First-principles data

DFT-HSE06 predicts that Pd3Be in Cmcm, orthorhombic (remark: not checked against measurements) has an areal ballistic conductance for transport normal to the (111) plane of 0.674 ×10¹⁵ S/m² and a ballistic conductance per area, mean over all planes of 0.626 ×10¹⁵ S/m².
r2SCAN + spin-orbit coupling gives D1a WNi4 (remark: not checked against measurements) an areal ballistic conductance for transport normal to the (001) plane of 0.743 ×10¹⁵ S/m², an areal ballistic conductance for transport normal to the (100) plane of 0.514 ×10¹⁵ S/m², an areal ballistic conductance for transport normal to the (110) plane of 0.514 ×10¹⁵ S/m², an areal ballistic conductance for transport normal to the (101) plane of 0.686 ×10¹⁵ S/m², an areal ballistic conductance for transport normal to the (111) plane of 0.660 ×10¹⁵ S/m² and a ballistic conductance per area, mean over all planes of 0.597 ×10¹⁵ S/m².
TASK gives HfOsP in P-62m, hexagonal (remark: not checked against measurements; the lattice has imaginary phonons at 295 K in one or more functionals) an areal ballistic conductance for transport normal to the (0001) plane of 0.684 ×10¹⁵ S/m², an areal ballistic conductance for transport normal to the (10-10) plane of 0.295 ×10¹⁵ S/m², an areal ballistic conductance for transport normal to the (11-20) plane of 0.294 ×10¹⁵ S/m², an areal ballistic conductance for transport normal to the (10-11) plane of 0.597 ×10¹⁵ S/m² and a ballistic conductance per area, mean over all planes of 0.460 ×10¹⁵ S/m².